Calculated properties

Calculations on a freestanding sheet of ZrHf2S4Se2 (space group C2/m) (1 layer) with r2SCAN+D3(BJ) yield an IP of 6.31 eV.